Simulation summary

At the r²SCAN level, LaZn2 in Imma shows a mass density of 6.75 g/cm³, an energy relative to competing phases of -47 meV atom⁻¹, a cohesive energy of 2.69 eV/atom and a DOS(E_F) of 0.87 per eV per atom.

According to PBE, Li3TlI4 in Pmn2_1, No. 31 has a mass density of 3.90 g/cm³, an energy relative to competing phases of 31 meV atom⁻¹ and a cohesive energy of 2.58 eV/atom.

According to r2SCAN+rVV10, In2ThBr6 in C2/c has a mass density of 5.49 g/cm³, an energy relative to competing phases of -2 meV atom⁻¹ and a cohesive energy of 3.72 eV/atom.

According to PBE, rhombohedral potassium iodate in R3m, No. 160 has a mass density of 3.73 g/cm³, an energy relative to competing phases of 6 meV atom⁻¹ and a cohesive energy of 3.23 eV/atom. In experiments on KIO3 (triclinic, P1), the density is 3.89 g/cm³.

At the r²SCAN level, ThPdPb in P63mc shows a mass density of 11.90 g/cm³, an energy relative to competing phases of -40 meV atom⁻¹, a cohesive energy of 5.02 eV/atom and a DOS(E_F) of 0.09 per eV per atom.

At the r²SCAN level, germylsodium (NaGeH3) in R3m, No. 160 shows a mass density of 1.93 g/cm³, an energy relative to competing phases of 109 meV atom⁻¹ and a cohesive energy of 2.40 eV/atom.

According to r2SCAN+U, CsCo(SeO4)2 in P-3, No. 147 has a mass density of 4.03 g/cm³ and an energy relative to competing phases of 8 meV atom⁻¹.

At the PBE level, Cs3Bi2I6Cl3 in P-3m1, No. 164 shows a mass density of 4.40 g/cm³, an energy relative to competing phases of 16 meV atom⁻¹ and a cohesive energy of 2.54 eV/atom.

According to r2SCAN+U, BaMn2O8 in Fddd (no spin) has a mass density of 3.38 g/cm³. Experimentally, BaMn2O8 (orthorhombic, Fddd) has a density of 3.78 g/cm³ (pycnometry).

At the r²SCAN level, Hf2Ir6B in P4/mmm, No. 123 shows a mass density of 19.32 g/cm³, an energy relative to competing phases of 53 meV atom⁻¹, a cohesive energy of 7.72 eV/atom and a DOS(E_F) of 0.41 per eV per atom.

At the r2SCAN+U level, MnFeF5 in C2/c, No. 15 shows a mass density of 3.71 g/cm³ and an energy relative to competing phases of 17 meV atom⁻¹.

At the r2SCAN+rVV10 level, TlBiInF7 in Cm shows a mass density of 7.22 g/cm³, an energy relative to competing phases of 50 meV atom⁻¹ and a cohesive energy of 3.94 eV/atom.

According to r²SCAN, LiSr2AlGe2 in P-6m2, No. 187 has a mass density of 3.85 g/cm³, a cohesive energy of 3.26 eV/atom and a DOS(E_F) of 0.43 per eV per atom.

According to r2SCAN+U, Cs2CoO3 in Cm, No. 8 has a mass density of 4.53 g/cm³ and an energy relative to competing phases of 114 meV atom⁻¹.

According to r²SCAN, manganese ditelluride (MnTe2) in I4_1/amd, No. 141 has a mass density of 6.08 g/cm³, an energy relative to competing phases of 189 meV atom⁻¹, a cohesive energy of 2.81 eV/atom and a DOS(E_F) of 0.68 per eV per atom. Experimentally, MnTe2 (Pa-3) has a density of 6.15 g/cm³ (from lattice constant).

At the r²SCAN level, Li2Ag2Sn in R-3m, No. 166 shows a mass density of 6.55 g/cm³, an energy relative to competing phases of 36 meV atom⁻¹, a cohesive energy of 2.69 eV/atom and a DOS(E_F) of 0.24 per eV per atom.

At the r2SCAN+rVV10 level, potassium bromide (KBr) in Pm-3m, No. 221 shows a mass density of 3.25 g/cm³, an energy relative to competing phases of 33 meV atom⁻¹ and a cohesive energy of 3.15 eV/atom. When KBr (Fm-3m) is measured, the cohesive energy is 3.05 eV per atom. When KBr (cubic, Fm-3m) is measured, the density is 2.75 g/cm³ (specific gravity).

At the r²SCAN level, CuCrO(PO4) in C2/c shows a mass density of 4.36 g/cm³, an energy relative to competing phases of 11 meV atom⁻¹ and a cohesive energy of 5.14 eV/atom.

According to r2SCAN+rVV10, potassium auride oxide (K3AuO) in Pm-3m, No. 221 has a mass density of 3.95 g/cm³, an energy relative to competing phases of 31 meV atom⁻¹ and a cohesive energy of 2.69 eV/atom.

According to r²SCAN, U2AsP in R-3m, No. 166 has a mass density of 9.98 g/cm³, an energy relative to competing phases of 2 meV atom⁻¹, a cohesive energy of 5.57 eV/atom and a DOS(E_F) of 0.56 per eV per atom.

According to r2SCAN+U, MgFeF6 in C2/c has a mass density of 3.53 g/cm³ and an energy relative to competing phases of 33 meV atom⁻¹.

According to PBE, La2CdMnO6 in P2_1/c, No. 14 has a mass density of 6.76 g/cm³, an energy relative to competing phases of -29 meV atom⁻¹ and a cohesive energy of 5.66 eV/atom.

According to r²SCAN, Pd2Th3O8 in I4/mmm has a mass density of 9.44 g/cm³, an energy relative to competing phases of 81 meV atom⁻¹ and a cohesive energy of 6.75 eV/atom.

According to r²SCAN, Hf2AsTe in R3m, No. 160 has a mass density of 10.66 g/cm³, an energy relative to competing phases of 168 meV atom⁻¹, a cohesive energy of 5.31 eV/atom and a DOS(E_F) of 0.62 per eV per atom.

At the PBE+U level, Ac2MnPoO6 in Fm-3m, No. 225 shows a mass density of 8.64 g/cm³.

According to r²SCAN, BaUSb2N in P4/nmm, No. 129 has a mass density of 7.75 g/cm³, an energy relative to competing phases of 146 meV atom⁻¹, a cohesive energy of 4.60 eV/atom and a DOS(E_F) of 0.83 per eV per atom.

According to r²SCAN, Hf2OsZn in Fm-3m, No. 225 has a mass density of 14.52 g/cm³, an energy relative to competing phases of 65 meV atom⁻¹, a cohesive energy of 6.02 eV/atom and a DOS(E_F) of 0.38 per eV per atom.

At the r²SCAN level, Rb2CaTiF6 in Fm-3m shows a mass density of 3.78 g/cm³ and a cohesive energy of 4.78 eV/atom.

At the r²SCAN level, Na2PdH4 in I4/mmm, No. 139 shows a mass density of 2.87 g/cm³, an energy relative to competing phases of -20 meV atom⁻¹ and a cohesive energy of 2.54 eV/atom.

According to r²SCAN, CsMgSb in P4/nmm, No. 129 has a mass density of 4.21 g/cm³ and a cohesive energy of 2.39 eV/atom.

At the r²SCAN level, Y2Mo3Si4 in P2_1/c, No. 14 shows a mass density of 6.36 g/cm³, an energy relative to competing phases of 7 meV atom⁻¹, a cohesive energy of 5.55 eV/atom and a DOS(E_F) of 0.32 per eV per atom.

According to PBE, calcium bromide iodide (CaIBr) in P2_1/m, No. 11 has a mass density of 3.14 g/cm³, an energy relative to competing phases of 0 meV atom⁻¹ and a cohesive energy of 3.39 eV/atom.